First-principles data

cubic TaOsSb (F-43m)
functional: r²SCAN+SOC
remark: doubtful: it includes the strain energy of another functional's geometry
E_f: -0.3 eV/atom

tetragonal Ti4TaAl5 (P4/mmm)
functional: GGA-PBEsol
E_f: -0.4 eV/atom